Formula & Space group & Case & Functional & Remark & Result \\
\hline
(0 0 1) SrBaSiS4 surface & P2_1/m, no. 11 & outermost layer Ba, subsurface S, from the bulk band edges & r2SCAN+rVV10 & - & VBM depth below vacuum 4.23 eV \\
(1 1 0) CoBaF4 surface & Cc, no. 9 & outermost layer F, subsurface Ba and F, from the bulk band edges & HSE & - & VBM depth below vacuum 5.53 eV \\
AlCdSbS & R3m, no. 160 & V_Cd center & r2SCAN+rVV10 with HSE06 band edges & further charges may be stable & N_unpaired (q = -1) 1; N_unpaired (q = -2) 0.00 \\
CaZn2As2 & P-3m1 & (10-12) surface, ending in half a plane of Ca over Zn, from the bulk band edges & HSE & - & conduction band minimum below the vacuum level 2.27 eV \\
CaP & P-62m, no. 189 & Ge_P center, 4h position, fractional coordinates 1/3, 2/3, 0.2 & HSE & - & (+/0) CTL above the VBM 0.11 eV; (+/0) CTL below the CBM 0.90 eV; (0/−) CTL above the VBM 0.52 eV; (0/−) CTL below the CBM 0.49 eV \\
Mn2SiO3(OH)2·H2O & Pca2_1, no. 29 & - & r2SCAN+U+rVV10 & - & interlayer binding energy without relaxation of the isolated layer 72.8 meV/Å²; layer-to-layer distance in the crystal 7.18 Å; minimum interatomic separation between neighbouring layers 1.56 Å \\
(1 0 0) pyrochlore Ti2Lu2O7 surface & Fd-3m, no. 227 & outermost layer a half-occupied layer of Lu2Ti2, subsurface O, from the bulk band edges & r²SCAN & - & conduction band minimum below the vacuum level 0.16 eV \\
AlN & - & Li_Al center & HSE & - & total magnetization for charge state q = 0 2 Bohr magnetons; total magnetization for charge state q = -1 1 Bohr magnetons; total magnetization for charge state q = -2 0 Bohr magnetons \\
(1 0 0) Ta3LaO9 surface & C2/m, no. 12 & outermost layer a half-occupied layer of O, subsurface 2 O and Ta, from the bulk band edges & HSE & - & conduction band minimum below the vacuum level 4.10 eV \\
L12 Cu3Al & Pm-3m & (111) surface, ending in Cu3Al over Cu3Al & r²SCAN & - & perpendicular relaxation of the outermost aluminum atoms away from the slab's central plane 0.08 Å; perpendicular relaxation of the outermost copper atoms away from the slab's central plane -0.04 Å \\
RbAg3S2 & C2/m & N on S's site, site 4i at 0.48 0 0.77, in the growth that favours it most & r2SCAN with HSE06 band edges & - & formation energy with the Fermi level at midgap 4.33 eV \\
Cr0.75Ru0.25O2 & P4_2/mnm, no. 136 & random alloy & r2SCAN+U & - & average magnitude of the local Cr spin moment (atomic spheres) 2.03 Bohr magnetons; average magnitude of the local Ru spin moment (atomic spheres) 1.05 Bohr magnetons; average magnitude of the local O spin moment (atomic spheres) 0.11 Bohr magnetons \\
(1 1 1) TaFeBa4O8 surface & Cmmm, no. 65 & outermost layer O, subsurface 2 Ba & r2SCAN+U & - & surface energy per unit area 0.90 J m-2 \\
LaMgPd2Ge2 & P-3m1 & (10-10) surface, ending in half a plane of LaMg over PdGe & r²SCAN & - & surface energy per unit area 1.41 J m-2 \\
β-Ca2SiO4 & - & Ca_i center & r2SCAN with HSE06 band edges & - & (2+/0) CTL above the VBM 5.31 eV; (2+/0) CTL below the CBM 1.33 eV \\
alpha-TiY2O5 & - & F_O center, 4c position, (x, y, z) = (0.49, 0.25, 0.11) & r2SCAN with HSE06 band edges & further charges may be stable & 0–0 transition energy for hole capture starting from charge state 0 4.31 eV; relaxation energy for hole capture in charge state 0 0.94 eV; average phonon energy for hole capture in charge state 0 78 meV; S (Huang–Rhys, lower bound) for h⁺ capture at q = 0 12.2; ΔE_b (classical, nonradiative hole capture, q = 0) 3.00 eV; luminescence band maximum for radiative capture of a hole by the defect with charge 0 3.37 eV \\